Task: estimate the DFT-HSE06 result for SiTe2 (Pa-3, cubic) (uniaxial [111] strain of +1.6%).
Answer: average DOS within approximately ±0.4 eV of the Fermi level 0.478 states/eV per atom

Task: estimate the DFT-r2SCAN result for ordered CdSe0.5Te0.5 (P4/nmm, tetragonal) (uniaxial [100] strain of -1.5%).
Answer: average DOS within approximately ±0.2 eV of the Fermi level 0.200 states/eV per atom, E(ε) − E(0) 1.400 meV/atom and uniaxial stress (tension positive) -0.990 GPa

Task: estimate the DFT-r2SCAN result for MgTaBi (P4/nmm) (on the lattice of MgHfBi).
Answer: average DOS within approximately ±0.2 eV of the Fermi level 0.679 states/eV per atom, elastic tensor component C11 67.05 GPa, elastic tensor component C12 92.11 GPa, elastic tensor component C13 26.74 GPa, elastic tensor component C33 61.78 GPa and elastic tensor component C44 20.48 GPa

Q: What does PET-OMat-S (machine-learned potential) give for TiCo3B2 (P6/mmm, hexagonal) (remark: without LO-TO splitting)?
A: The maximum zone-center phonon frequency (no LO-TO splitting) is 733 cm^-1.